Computed values

Compound  Space group  Functional  ΔEf [eV/atom]  expt.
YRh2As  Pnma  r2SCAN+rVV10  -0.97  -
NaOH·H2O  Pbca  r2SCAN+rVV10  -1.29  formation enthalpy = -732.7 kJ/mol for NaOH(H2O) (298 K)
Ba3MgSi2O8  P-3m1  PBE0  -3.07  -
TiVGaC  P6_3mc  DFT-r2SCAN  -0.72  -
MgMnO2  R-3m  r2SCAN+U  -2.49  -
B2SeS  R3m  r2SCAN+rVV10  -0.33  -
Er2Au  Pnma  DFT-r2SCAN  -0.76  -
ThAl4C4  P2/m  DFT-r2SCAN  -0.15  -